Calculated properties

We ran N12-SX on a neutral N vacancy (V_N) (next to 4 Ga) in trigonal AsGa2InN2 (P3m1) (supercell of 48 atoms) (remark: doubtful) and found that its total magnetic moment per cell is 0.000 Bohr magnetons and its largest atomic spin magnetic moment is 0.002 Bohr magnetons. When a Mo-for-Nb substitution (Mo_Nb) in wolframite-type scandium orthoniobate (P2/c) (site fraction 1/4) is calculated with PBEsol, the total magnetic moment per cell is 1 Bohr magnetons and the largest atomic spin magnetic moment is 0.488 Bohr magnetons. When an I-for-S substitution (I_S) (site 2 of 3) in orthorhombic HK3OS4W (Pmn2_1) (site fraction 1/16) is calculated with r2SCAN, the total magnetic moment per cell is 1 Bohr magnetons. When Sb substituting for S in AgCNS (C2/c) (1 in 8) is calculated with rev-vdW-DF2, the total magnetic moment per cell is 1 Bohr magnetons and the largest atomic spin magnetic moment is 0.191 Bohr magnetons. When Se substituting for Cl in LiBaInCl6 (P312) (5.56% Se) is calculated with PBEsol, the total magnetic moment per cell is 1 Bohr magnetons and the largest atomic spin magnetic moment is 0.607 Bohr magnetons. We ran HSE06 on Li on a lattice site (Li_Si) in 2H-elemental silicon (site fraction 1/48) (remark: doubtful) and found that its total magnetic moment per cell is 1 Bohr magnetons. When La substituting for Sr in Sr2ZrMnO6 (Fm-3m) (1 in 8) is calculated with r2SCAN+rVV10 (remark: not the ground state; doubtful: the moment doesn't fit the electron count, so bands are partly filled on this k-mesh), the total magnetic moment per cell is 12.25 Bohr magnetons and the largest atomic spin magnetic moment is 2.679 Bohr magnetons. When a neutral I-on-Te antisite defect (I_Te) in tetragonal Br4I2K2Te (I4/m) (supercell of 36 atoms) is calculated with HLE16, the total magnetic moment per cell is 1.007 Bohr magnetons and the largest atomic spin magnetic moment is 0.268 Bohr magnetons. When As substituting for S (site 5 of 8) in Cd3ZnS4 (P3m1) (1 in 24) is calculated with r2SCAN+D4, the total magnetic moment per cell is 1 Bohr magnetons and the largest atomic spin magnetic moment is 0.335 Bohr magnetons. When a Sn-for-P substitution (Sn_P) in trigonal CrLaO8P2 (P-3) (site fraction 1/6) is calculated with PBEsol+U, the total magnetic moment per cell is 8 Bohr magnetons and the largest atomic spin magnetic moment is 2.779 Bohr magnetons. When a Ti-for-Bi substitution (Ti_Bi) in tetragonal Bi2MoO6 (P4_2/mnm) (site fraction 1/8) is calculated with LDA (remark: doubtful: the moment doesn't fit the electron count, so bands are partly filled on this k-mesh), the total magnetic moment per cell is 0.629 Bohr magnetons and the largest atomic spin magnetic moment is 0.201 Bohr magnetons. We ran PBE0 on a Bi-for-S substitution (Bi_S) (4-fold site) in trigonal silver thioaluminate (P3m1) (5.56% Bi substitution) (remark: doubtful) and found that its total magnetic moment per cell is 1 Bohr magnetons. When a neutral Cu interstitial in BaP2O4H4 (Ccce) (44-atom cell) is calculated with r2SCAN+rVV10, the total magnetic moment per cell is 1 Bohr magnetons and the largest atomic spin magnetic moment is 0.064 Bohr magnetons. We ran r2SCAN on a Te-for-Br substitution (Te_Br) in cubic Br3ClFr4 (Pm-3m) (site fraction 1/12) and found that its total magnetic moment per cell is 1 Bohr magnetons and its largest atomic spin magnetic moment is 0.804 Bohr magnetons. We ran r2SCAN on Ru substituting for Sr in tetragonal SrHfO3 (I4/mcm) (1 in 6) and found that its total magnetic moment per cell is 4.001 Bohr magnetons and its largest atomic spin magnetic moment is 3.337 Bohr magnetons. When a Cu-for-Hg substitution (Cu_Hg) in monoclinic BaBr2HgO2Pb (Cm) (site fraction 1/4) is calculated with PBEsol+U, the total magnetic moment per cell is 1 Bohr magnetons and the largest atomic spin magnetic moment is 0.613 Bohr magnetons. When a Bi-for-vanadium substitution (Bi_V) (9-fold site) in orthorhombic O7SrV3 (Pmmn) (site fraction 1/12) is calculated with r2SCAN, the total magnetic moment per cell is 10 Bohr magnetons and the largest atomic spin magnetic moment is 0.773 Bohr magnetons. We ran EV93 on a Na-for-Ti substitution (Na_Ti) in baddeleyite-type titanium(IV) oxide (P2_1/c) (site fraction 1/8) and found that its total magnetic moment per cell is 1.002 Bohr magnetons and its largest atomic spin magnetic moment is 0.572 Bohr magnetons. When the neutral Li self-interstitial (Li_i) in orthorhombic K2LiSb (Cmcm) (supercell of 32 atoms) is calculated with MS-PBEl (remark: doubtful: the moment doesn't fit the electron count, so bands are partly filled on this k-mesh), the total magnetic moment per cell is 0.750 Bohr magnetons and the largest atomic spin magnetic moment is 0.020 Bohr magnetons. We ran PBEsol on a Fe-for-Pt substitution (Fe_Pt) in cubic lithium hexahydridoplatinate(IV) (Fm-3m) (site fraction 1/8) and found that its total magnetic moment per cell is 2 Bohr magnetons and its largest atomic spin magnetic moment is 1.690 Bohr magnetons. When a neutral N vacancy (next to 1 Ti) in Ba2ZrTiN4 (P4mm) (32-atom cell) is calculated with optPBE-vdW (remark: doubtful), the total magnetic moment per cell is 0.408 Bohr magnetons and the largest atomic spin magnetic moment is 0.063 Bohr magnetons. When Cr substituting for Zn in stannite Cu2ZnGeS4 (I-42m) (1 in 5) is calculated with PBEsol, the total magnetic moment per cell is 4 Bohr magnetons and the largest atomic spin magnetic moment is 3.167 Bohr magnetons. We ran mTASK on a neutral P vacancy (site 2 of 2) in KP2BiS6 (P21) (40-atom cell) and found that its total magnetic moment per cell is 1 Bohr magnetons and its largest atomic spin magnetic moment is 0.405 Bohr magnetons. When a Hg-for-Ga substitution (Hg_Ga) (site 2 of 4) in trigonal Al4Ga4Se7Te (P3m1) (site fraction 1/16) is calculated with r2SCAN+D3(BJ) (remark: doubtful: the moment doesn't fit the electron count, so bands are partly filled on this k-mesh), the total magnetic moment per cell is 0.777 Bohr magnetons and the largest atomic spin magnetic moment is 0.050 Bohr magnetons.